DFT results

Task: estimate the DFT (r2SCAN) result for an O atom (bonded to 3 In and 1 Zn at 2.03 to 2.19 Å) in a-InGaZnO$_{4}$ (cooling rate 270 K/ps) (defect-free, quenched sample 7) (remark: such values missed their lab check; a learned potential made the glass).
Answer: NQCC C_Q for ¹⁷O -1.71 MHz and asymmetry parameter of the nuclear quadrupole interaction 0.23